Measurements on Ag on KBr find a Schottky barrier for electrons of 4.3 eV (single crystal, evaporated Ag contact, photoelectric threshold and Fowler analysis, internal photoemission). At the r2SCAN+rVV10 with HSE06 band edges level, the Ag(111)/KBr(001) interface shows an electron Schottky barrier of 2.47 eV. At the r2SCAN+rVV10 with HSE06 band edges level, P63/mmc Ti2AlC(0001) on F-43m CuI(110) (remark: this method failed a lab check: a barrier's change between two metals on one substrate) shows an electron Schottky barrier of 0.959 eV and a hole Schottky barrier of 1.60 eV. At the r2SCAN+rVV10 with HSE06 band edges level, Fm-3m Pd(110) on Pbam Pb3O4(100) (remark: this method failed a lab check: a barrier's change between two metals on one substrate) shows an electron Schottky barrier of 0.259 eV and a hole Schottky barrier of 1.48 eV. According to r2SCAN+rVV10 with HSE06 band edges, a film of HoMg(110) on Ba$_2$ZnO$_3$(001) (remark: this method failed a lab check: a barrier's change between two metals on one substrate; 4f levels left out) has an electron Schottky barrier of 0.295 eV and a hole Schottky barrier of 4.17 eV. According to r2SCAN+rVV10 with HSE06 band edges, a film of NiGe(101) on La$_2$O$_2$Te(101) (remark: this method failed a lab check: a barrier's change between two metals on one substrate) has an electron Schottky barrier of 1.77 eV and a hole Schottky barrier of 0.848 eV. According to r2SCAN+rVV10 with HSE06 band edges, a film of Ta$_5$Si$_3$(101) on Rb$_2$Se(111) (remark: this method failed a lab check: a barrier's change between two metals on one substrate) has an electron Schottky barrier of 0.174 eV and a hole Schottky barrier of 2.46 eV. At the r2SCAN+rVV10 with HSE06 band edges level, a film of Bi$_2$Ir$_2$O$_7$(100) on In$_2$O$_3$(100) (remark: this method failed a lab check: a barrier's change between two metals on one substrate) shows an electron Schottky barrier of -0.0496 eV and a hole Schottky barrier of 2.65 eV. At the r2SCAN+rVV10 with HSE06 band edges level, a film of ScPt(110) on Na$_2$O(111) (remark: this method failed a lab check: a barrier's change between two metals on one substrate) shows an electron Schottky barrier of 0.604 eV and a hole Schottky barrier of 2.99 eV. According to r2SCAN+rVV10 with HSE06 band edges, a film of TmIn$_3$(100) on SrTe(100) (remark: this method failed a lab check: a barrier's change between two metals on one substrate; 4f levels left out) has an electron Schottky barrier of 0.271 eV and a hole Schottky barrier of 1.93 eV. At the r2SCAN+rVV10 with HSE06 band edges level, a film of IrSi(011) on Rb$_3$AuO(100) (remark: this method failed a lab check: a barrier's change between two metals on one substrate) shows an electron Schottky barrier of 0.0449 eV and a hole Schottky barrier of 0.928 eV. At the r2SCAN+rVV10 with HSE06 band edges level, a film of Sc$_3$InN(100) on GeAsSe(001) (remark: this method failed a lab check: a barrier's change between two metals on one substrate) shows an electron Schottky barrier of 1.40 eV and a hole Schottky barrier of 0.876 eV. At the r2SCAN+rVV10 with HSE06 band edges level, a film of YMg(100) on PdP$_2$O$_6$(210) (remark: this method failed a lab check: a barrier's change between two metals on one substrate) shows an electron Schottky barrier of 1.02 eV and a hole Schottky barrier of 2.93 eV. At the r2SCAN+rVV10 with HSE06 band edges level, a film of Fe(111) on MgAl$_2$Se$_4$(0001) (remark: this method failed a lab check: a barrier's change between two metals on one substrate) shows an electron Schottky barrier of 0.165 eV and a hole Schottky barrier of 1.79 eV. At the r2SCAN+rVV10 with HSE06 band edges level, I4/mmm MoSi2(110) on P-3m1 Pr2O2S(0001) (remark: this method failed a lab check: a barrier's change between two metals on one substrate; 4f levels left out) shows an electron Schottky barrier of 1.11 eV and a hole Schottky barrier of 2.77 eV. According to r2SCAN+rVV10 with HSE06 band edges, the TiN(001)/Si-terminated La$_2$SiO$_5$(010) interface has an electron Schottky barrier of 1.20 eV. At the r2SCAN with HSE06 band edges level, the α-FeSi$_2$/SiGe(100) contact shows an electron Schottky barrier of 0.777 eV and a hole Schottky barrier of 0.257 eV. At the r2SCAN+rVV10 with HSE06 band edges level, Pm-3m RuAl(110) on Cmc21 Si2N2O(110) (remark: this method failed a lab check: a barrier's change between two metals on one substrate) shows an electron Schottky barrier of 3.99 eV and a hole Schottky barrier of 2.66 eV. At the r2SCAN+rVV10 with HSE06 band edges level, a film of Ti$_2$AlN(0001) on Bi$_2$TeO$_5$(100) (remark: this method failed a lab check: a barrier's change between two metals on one substrate) shows an electron Schottky barrier of 1.68 eV and a hole Schottky barrier of 1.41 eV. According to r2SCAN with HSE06 band edges, the NbSi$_2$/Ga$_2$AsP(001) contact (remark: this method failed a lab check: a barrier's change between two contacts on one III–V crystal; this method failed a lab check: a barrier's change between two nitrides or other such compounds on Si or Ge) has an electron Schottky barrier of 1.15 eV and a hole Schottky barrier of 0.654 eV. According to r2SCAN+rVV10 with HSE06 band edges, a film of YRh$_2$(100) on Ca$_3$VN$_3$(100) (remark: this method failed a lab check: a barrier's change between two metals on one substrate) has an electron Schottky barrier of 0.659 eV and a hole Schottky barrier of 1.25 eV. According to r2SCAN+rVV10 with HSE06 band edges, a film of AuZn(100) on CaS(100) (remark: this method failed a lab check: a barrier's change between two metals on one substrate) has an electron Schottky barrier of 0.554 eV and a hole Schottky barrier of 2.84 eV. At the r2SCAN with HSE06 band edges level, the TaSi$_2$/Ga$_2$AsSb(001) contact (remark: this method failed a lab check: a barrier's change between two contacts on one III–V crystal; this method failed a lab check: a barrier's change between two nitrides or other such compounds on Si or Ge) shows an electron Schottky barrier of 0.0633 eV and a hole Schottky barrier of 0.348 eV. At the r2SCAN+rVV10 with HSE06 band edges level, Au(100)/1L MoTe$_2$ (remark: this method failed a lab check: a barrier's change between two contacts, against spectra) shows an electron Schottky barrier of 0.676 eV and a hole Schottky barrier of 0.700 eV. At the r2SCAN+rVV10 with HSE06 band edges level, a film of Cu(111) on Nd$_2$O$_2$S(0001) (remark: this method failed a lab check: a barrier's change between two metals on one substrate; 4f levels left out) shows an electron Schottky barrier of 1.55 eV and a hole Schottky barrier of 2.34 eV.